Calculated properties

| Crystal | Symmetry | System | Method | Remark | Result |
|---|---|---|---|---|---|
| TiVRe2 | Fm-3m | (221) surface | DFT (r2SCAN) | - | surface formation energy 3.52 J/m2 |
| ordered Zn2Zr0.5Ti2.5O8 | Cm | - | r2SCANh | - | ΔH_f -2.83 eV atom⁻¹ |
| Tl8Ti8W7O34(SO6)F8 | C2 | - | r2SCANh | - | volume per atom 14.5 Å3/atom |
| uranium aluminum germanide UAl2Ge | P4/mmm | (001) slab | DFT (r2SCAN) | - | E_ad of F using r²SCAN -2.336 eV |
| WAs2 | C2/m | - | DFT (r2SCAN) | - | volume per atom 17.0 Å3/atom |
| telluronevskite (Bi3TeSe2) | P-3m1 | - | r2SCAN+rVV10 | - | density ρ 7.96 g/cm³; energy relative to the most stable decomposition products 3 meV per atom; E_coh 2.89 eV atom⁻¹; density of states at the Fermi level 0.05 per eV per atom |
| Y2Ir2Al intermetallic | Immm | - | DFT (r2SCAN) | - | magnetization M 0.00 μB/atom |
| BaB2S4 | Cc | - | G₀W₀@r2SCAN (with r2SCAN's spin-orbit coupling added) | - | theoretical direct QP gap (G₀W₀+SOC) 4.34 eV; theoretical G₀W₀+SOC gap difference E_g(direct) − E_g(fundamental) 0.08 eV |
| rubidium copper fluoride RbCuF5 | P4/mmm | - | DFT (r2SCAN) | - | shear modulus G 19 GPa; Young's modulus of elasticity 47 GPa |
| cesium copper selenide CsCuSe4 | P212121 | - | hybrid DFT (HSE06) | - | theoretical energy band gap 2.00 eV |
| Ti2Ga5 intermetallic | P4/mbm | - | DFT (r2SCAN) | the magnetic order is undecided | maximum local magnetic moment 0.44 μB; μ_0M_s 0.00 T; modulus of the electron spin polarization P(E_F) 0.00 %; energy change from FM to the most stable non-FM ordering -2 meV per magnetic atom |
| Ag8Cu8Zn8RhSn7Se32 | C2 | - | r2SCAN+rVV10 | - | maximum local magnetic moment 0.36 μB; μ_0M_s 0.00 T; modulus of the electron spin polarization P(E_F) 0.00 %; energy change from FM to the most stable non-FM ordering -11 meV per magnetic atom |
| Zr2Ga3 intermetallic | Fdd2 | (100) slab | the study of adsorption in BEEF-vdW (on RPBE's structures) | - | BEEF-vdW ensemble uncertainty in the H adsorption energy 0.07 eV |
| Bi2Sb2Te3Se3 | R3m | - | HSE06+D3 | - | magnetization M 0.00 μB/atom |
| Cu9Ag intermetallic | Pmmm | - | DFT (r2SCAN) | - | *H2O adsorption energy ΔE from r2SCAN -0.49 eV; *NH3 adsorption energy ΔE from r2SCAN -0.75 eV; r2SCAN adsorption energy difference (H2O minus NH3) 0.257 eV |
| lanthanum cobalt silicide LaCo8Si5 | I4/mcm | - | DFT (r2SCAN) | - | compression modulus 191 GPa |
| Sb3AsTe6 | Cm | - | the single-layer tool (HSE06, on r2SCAN+D4's structure) | - | HSE06 band gap of the free-standing monolayer 0.87 eV |
| Hf36AgSi17C18 | P-6m2 | spin-unpolarized | DFT (r2SCAN) | - | volume per atom 15.5 Å3/atom |
| Fe4Co5 intermetallic | I4/mmm | (211) slab | DFT (r2SCAN) | - | surface formation energy 2.81 J/m2 |
| YPdAg intermetallic | Cmcm | (001) slab | DFT (r2SCAN) | - | surface formation energy 1.19 J/m2 |
| Sc3CP | Cmcm | - | DFT (r2SCAN) | - | shear modulus G 77 GPa; Young's modulus of elasticity 188 GPa |
| double perovskite Sr2CdTeO6 | - | - | r2SCAN+rVV10 | - | shear modulus G 54 GPa; Young's modulus of elasticity 143 GPa |
| PrInO3 | Pnma | - | r2SCAN+rVV10 | - | density ρ 7.34 g/cm³; energy relative to the most stable decomposition products -38 meV per atom |
| Ti2ReRu | P4/mmm | - | DFT (r2SCAN) | - | ΔH_f -0.64 eV atom⁻¹ |
| titanium tantalum boride Ti3Ta2B6 | Cmmm | (010) slab | DFT (r2SCAN) | - | E_ad of H using r²SCAN -1.17 eV |
| manganese cobalt silicide MnCo3Si4 | R3 | (11-20) slab | DFT (r2SCAN) | - | surface formation energy 2.06 J/m2 |
| Sc2CS | R-3m | - | r2SCAN+rVV10 | - | ΔH_f -1.58 eV atom⁻¹ |
| Ni2Ga intermetallic | P63/mmc | (11-20) slab, spin-unpolarized | DFT (r2SCAN) | - | surface formation energy 1.82 J/m2 |
| manganese iridium germanide Mn4Ir7Ge6 | Im-3m | - | DFT (r2SCAN) | - | transport spin polarization (negative if minority spins dominate) 68 %; lowest Drude plasma frequency in any crystal direction 2.60 eV; ω_p (maximum over directions) 2.60 eV; electron mean free path–resistivity product λρ_0 27.7 10⁻¹⁶ Ω m²; ρλ along the best axis 27.7 10⁻¹⁶ Ω m²; ρ × λ (worst-case axis) 27.7 10⁻¹⁶ Ω m² |
| Ti3FeNi12 intermetallic | P-6m2 | - | DFT (r2SCAN) | - | density ρ 8.33 g/cm³; energy relative to the most stable decomposition products 26 meV per atom; E_coh 5.02 eV atom⁻¹; density of states at the Fermi level 0.47 per eV per atom |
| magnesium vanadium oxide MgV3O6 | C2/m | - | DFT (r2SCAN) | - | density ρ 4.52 g/cm³; energy relative to the most stable decomposition products 133 meV per atom; E_coh 5.88 eV atom⁻¹ |
| silver zinc indium selenide AgZnInSe3 | Cm | - | r2SCAN+rVV10 | - | density ρ 5.64 g/cm³; energy relative to the most stable decomposition products 18 meV per atom; E_coh 3.19 eV atom⁻¹ |